Calculated properties

compound; space group; case; theory; free-carrier plasma energy [eV]
Pt4Sn6Sb3Te3; R3; wavelength: 633, thickness: 10; r2SCAN, from the optical spectrum; 1.79
Sc3CoC4H; Immm; wavelength: 633, thickness: 10; r2SCAN, from the optical spectrum; 2.60
NdSbTe; No. 129; wavelength: 633, thickness: 10; PBEsol, from the optical spectrum; 4.37
MgOsSi; P4/nmm; wavelength: 633, thickness: 10; r2SCAN, from the optical spectrum; 3.37